Task: estimate the r2SCAN result for Fe2 Ge1 Ru1 (Pmmm).
Answer: net spin moment 0.00 μB per atom

Task: estimate the r2SCAN+rVV10 result for Ca1 In1 Sb1 (I4/mmm).
Answer: unscreened Drude plasma frequency ħω_p 3.60 eV, minimum unscreened ħω_p over polarizations 2.94 eV, energy of the lowest plasmon mode 12.47 eV, plasmonic figure of merit −ε′/ε″ at 633 nm 0.31, solar-weighted absorptance of an optically thick sample 42 % and daylight transmittance of a 10 nm film 26 %

Q: What does r2SCAN give for Th2Zn17-type Sm2Zn17?
A: The PDOS(EF) of samarium 5d orbitals per eV per atom of Sm is 0.64 and the PDOS(EF) of zinc 3d orbitals per eV per atom of Zn is 0.005.

Task: estimate the r2SCAN result for Ag5 Pd6 Sb1 (Immm).
Answer: imaginary part of the interband dielectric function at 0.5 eV 68, imaginary part of the interband dielectric function at 0.75 eV 48, imaginary part of the interband dielectric function at 1 eV 33, imaginary part of the interband dielectric function at 1.25 eV 23, imaginary part of the interband dielectric function at 1.5 eV 20 and imaginary part of the interband dielectric function at 2 eV 15

Q: What does r2SCAN give for PdIrO4 (P2/m)?
A: The modulus of elasticity in shear is 94.0 GPa, the tensile modulus is 244 GPa, the transverse contraction ratio is 0.30, the mass density is 9.41 g/cm³, the bulk modulus is 197 GPa and the elastic anisotropy index Aᵁ is 1.7.

Task: estimate the r2SCAN result for FeNi2Ir (P4/mmm).
Answer: imaginary part of the interband dielectric function at 0.5 eV 47, imaginary part of the interband dielectric function at 0.75 eV 41, imaginary part of the interband dielectric function at 1 eV 53, imaginary part of the interband dielectric function at 1.25 eV 40, imaginary part of the interband dielectric function at 1.5 eV 40 and imaginary part of the interband dielectric function at 2 eV 35

Q: What does r2SCAN+rVV10 give for Ge2 Pt1 S2 Te2 (C2/m)?
A: The electron mass 16° off the c-axis is 0.14 m_e, the conduction-band effective mass along b is 0.15 m_e and the me* (16° from a*) is 0.32 m_e.

Q: What does r2SCAN give for Al2 Ba1 (P4/nmm)?
A: The dNN(Al–Al) is 2.77 Å and the nearest-neighbour Ba–Al distance is 3.44 Å.

Q: What does r2SCAN give for Al1 Cu1 (C2/m)?
A: The enthalpy of formation is -0.17 eV atom⁻¹.
In experiments on Al1 Cu1 (η2, C2/m), the formation enthalpy is -39.9 kJ/mol.

Q: What does r2SCAN give for Cu1 Ge4 Ir1 La2 (Amm2)?
A: The volume is 20.5 Å3/atom.

Q: What does r2SCAN give for Ir2AgB2 (I4/mmm)?
A: The DOS(EF) (with SOC) is 0.25 per eV per atom.

Task: estimate the r2SCAN+rVV10 result for Na3Sn2Cl7 (Cmc21).
Answer: nearest-neighbour Sn–Cl distance 2.65 Å and nearest-neighbour Na–Cl distance 2.68 Å

Task: estimate the r2SCAN result for C1 S5 Y6 (C2/m).
Answer: enthalpy of formation -2.06 eV atom⁻¹

Task: estimate the r2SCAN+rVV10 result for Cs2 I4 Po1 (I4/mmm).
Answer: cesium 5p occupation number per atom 6.0, occupied Cs 5p band centre relative to the VBM -7.95 eV, polonium 6p occupation number per atom 3.7, occupied Po 6p band centre relative to the VBM -2.22 eV, iodine 5p occupation number per atom 5.5 and occupied I 5p band centre relative to the VBM -1.85 eV

Q: What does r2SCAN give for In1 Ni9 Ti2 (P4/mmm)?
A: The enthalpy of formation is -0.33 eV atom⁻¹.

Q: What does r2SCAN give for Ag2 Au3 Ca2 (C2/m)?
A: The real permittivity ε′ at 633 nm is -12 and the imaginary part of the dielectric constant at a wavelength of 633 nm is 11.